First-principles data

r2SCAN ΔSCF on r2SCAN+rVV10 geometries predicts that a C atom (in C2H6N; bonded to 3 H and N; one of 2 alike) of the adsorbed product of the step Ti(NMe2)4 → Ti(NMe2)3* + NMe2* on pristine iridium (111) substrate (at a coverage of 0.98/nm²) (remark: its lab check passed, but had no case like this; the product may have lower forms) has a BE(C 1s) relative to the Fermi edge with single-line experimental calibration of 285.06 eV.
rev-vdW-DF2 gives Hf(NH$_2$)Cl$_2$(a) → Hf(NH)Cl$_2$(a) + H(a) on HfN(100)-Hf/N (remark: this method missed its lab check; the barrier may be too low, as DFT didn't follow the whole path) a transition-state energy relative to the adsorbed reactant of 0.65 eV.
HSE06 hybrid DFT gives the As-Fe pair (As$_\text{N}$–Fe$_\text{Ga}$) in hexagonal gallium nitride (Q = +2, S = 5/2, point group ~Cs) (remark: a state with opposed spins is lower; not HSE06's ground state) a net unpaired spin on all arsenic atoms combined of 0.17 electrons, a net unpaired spin on all iron atoms combined of 3.67 electrons, a net unpaired spin on all gallium atoms combined of 0.16 electrons and a net unpaired spin on all nitrogen atoms combined of 1.00 electrons.
transition-state theory on RPBE//r2SCAN+rVV10 predicts that the reaction O-SnI3* + H2O → O-SnI2(OH)* + HI (co-reactant's ligand exchange; following O-H* + SnI4 → O-SnI3* + HI; the grafted Sn is bonded to one O and one OH of the surface) on hydroxylated bixbyite In2O3(111), with 3.4 bridging OH per nm² (1.78 nm² cell) (remark: r2SCAN+rVV10 missed its lab check on barriers; a higher saddle may lie on the way; a lower path may exist; the barrier may be largely the molecule's release from another site) has a lg(r/s⁻¹) per free surface site, gas → TS, 1 Torr, 200 °C of -7.0, a lg(r/s⁻¹) per free surface site, gas → TS, 1 Torr, 300 °C of -5.3, a lg(r/s⁻¹) per free surface site, gas → TS, 1 Torr, 400 °C of -4.1, a common logarithm of the rate constant in s⁻¹ for the adsorbed reactant to cross the barrier at 100 °C of -3.6, a common logarithm of the rate constant in s⁻¹ for the adsorbed reactant to cross the barrier at 200 °C of 0.0 and a common logarithm of the rate constant in s⁻¹ for the adsorbed reactant to cross the barrier at 300 °C of 2.3.
harmonic transition-state theory on rev-vdW-DF2 predicts that RhCl(PF₃)₂* → RhCl(PF₃)* + PF₃* on Rh(211) precovered with 7.9 O atoms/nm² (slab cell with a surface area of 1.78 nm²) (remark: this method missed its lab check on clean surfaces' barriers; the surface itself rearranges; the layer rearranges into a higher form than its reference, and a lower one may exist; it may split as it lands; the barrier may be far too high, as the path may not begin at the reactant's lowest pose; may be too fast, as any rise to the separated fragments isn't counted) has a log₁₀ of the forward rate constant k$_f$ (s⁻¹) at 200 °C of 7.7, a log₁₀ of the forward rate constant k$_f$ (s⁻¹) at 300 °C of 8.5 and a log₁₀ of the forward rate constant k$_f$ (s⁻¹) at 400 °C of 9.0.
RPBE on rescaled r2SCAN geometries predicts that an additional F atom in a-Ta$_{36}$Si$_{14}$N$_{50}$ (in one cell, at the highest saddle of the easiest endless path, with nearby atoms Ta 2.05, Si 2.09, Ta 2.09, N 2.27, N 2.31, Ta 2.55 Å away, without zero-point energy) (remark: not checked against measurements; a most stable site has a host atom moved to another place, and a lower one may have been missed; for H in metallic glasses such barriers are mostly above the measured ones; a learned potential made the glass) has a diffusion barrier of 3.04 eV.
r2SCAN meta-GGA predicts that the F-43m phase of AlP with Te-for-P substitution at 6.25% of the P positions (doping level 1.5×10²¹ cm⁻³) (non-SOC calculation, ordered array of neutral impurities, host at its undoped r2SCAN lattice constants) (remark: not checked against measurements) has a no. of mobile electrons per dopant atom of 1.
r2SCAN meta-GGA predicts that an isolated [001] wire in vacuum, 0.93 nm in diameter, of orthorhombic zirconium disilicide (ZrSi$_2$) in Cmcm (15-atom Zr$_5$Si$_{10}$ repeat unit) has a N$_{broken}$/N$_{bulk}$ for bonds no longer than 3.27 Å in the ideal cut of 28 % and a fraction of undercoordinated atoms in the ideal bulk-cut structure of 73 %.
r2SCAN+rVV10 gives the reaction GeH3SiH3(g) + H* → SiH3* + GeH4(g) (exchange with a surface group; the molecule's Si atom gives one of its own H atoms to the leaving group, and takes the surface's) at a surface Ge atom next to Si on H-terminated Si(001)-(2×1) (calculated in a cell of 2.36 square nanometers) a ZPE correction to the activation energy relative to the adsorbed state of -0.09 eV, a ZPE correction to the TS energy (relative to separated reactants) of -0.06 eV, a ZPE correction to E$_{ads}$ (before reaction) of 0.03 eV and a ZPE correction to the reaction energy from separated reactants to separated products of -0.01 eV.
HSE06 on r2SCAN+rVV10 geometries gives layered hexagonal (held flat) GaN with Ca on 25% of the cation sites and Ge on 25% of the cation sites (stress-free, one quasi-random Ga24Ca12Ge12N48 cell) (remark: not checked against measurements) a valence-band maximum relative to that of the wurtzite phase, aligned at the anions of 0.21 eV and a lowest unoccupied level relative to that of the wurtzite phase, aligned at the anions of -0.08 eV.
r2SCAN on r2SCAN+rVV10 geometries predicts that an N atom (bonded to C and W, and to Si of the surface) of intact adsorbed W(NtBu)2(NMe2)2 on bare NiSi(010), in the setting Pnma, whose b is the shortest axis (coverage 0.44 per nm²) (remark: the thin slab distorts; the surface is metastable, as it has a lower form; partly dissociated, with a bond stretched by over 18%) has a ground-state partial charge on N from Bader analysis of -1.53 e, a net Bader charge of the core-ionized nitrogen atom, core-hole charge included of -1.37 e and a screening electrons gained by the adsorbate with the core hole (Bader count, which overstates charge transfer) of 0.79.
ωB97X-D3(BJ) predicts that the reactant complex of the gas-phase abstraction Ru(C6H6)(chd) + Br → Ru(cyclo[CH2CHCHCHCHCH])(C6H6) + HBr (doublet; chd: 1,3-cyclohexadiene) has an entropy difference ΔS vs. free reactants (298 K, 1 bar) of -99.1 J/(mol K), a Ru–Br bond length (additional bond between the reactants) of 2.45 Å, a Mayer bond order of the additional Ru–Br bond between the two reactants of 0.81, a Hirshfeld charge of the first reactant fragment of 0.38 e and an α minus β electron population on the first reactant's atoms of 0.93.
HSE06 ΔSCF on r2SCAN+rVV10 geometries gives a C atom (in CH4Al; bonded to 3 H and Al) of the adsorbed product of the step O-AlMe(OiPr)* → O-AlHMe* + Me2C=O (earlier: AlMe2(OiPr) monomer binds at O-H and loses Me as CH4) on α-cristobalite SiO2(101) with 4.9 single silanols per nm² (coverage 0.61 per nm²) (remark: not checked against measurements; the product may have lower forms) a C 1s binding energy shift relative to C bonded to 3 H and Al in gas-phase AlMe2(OiPr) of -0.65 eV.
LAK on r2SCAN geometries gives a Zn atom (bonded to 5 O; 3.89 Å from the defect) at an O vacancy (charge +2; the missing O was bonded to 3 Ga; nearest metals Ga at 1.9 Å, Ga at 2.6 Å, Ga at 2.8 Å, Ga at 3.0 Å and Ga at 3.0 Å) in amorphous Ga-Zn-O with Ga:Zn = 5:1 (remark: such values missed their lab check; a learned potential made the glass; includes a lasting rearrangement of the glass) a ⁶⁷Zn quadrupole coupling C_Q (eQV_zz/h) of 30.9 MHz.
RPBE + harmonic transition-state theory on rescaled rev-vdW-DF2 geometries and vibrations gives N in-diffusion at Al-terminated NiAl(100) (nitrogen at 1.5 atoms per nm², moving from its lowest energy minimum at depths up to 2.15 Å to its lowest at depths of 2.15 to 4.3 Å) (remark: not checked against measurements; run without spin, though it may be magnetic) a base-10 logarithm of the rate constant in s⁻¹ at 200 °C of 3.0, a base-10 logarithm of the rate constant in s⁻¹ at 300 °C of 4.8 and a base-10 logarithm of the rate constant in s⁻¹ at 400 °C of 6.0.
ωB97X-D3(BJ) predicts that gaseous NbPhF4⁺ (doublet, cation of: tetrafluoro(phenyl)niobium) has a maximum F–Nb–F valence angle of 162 °.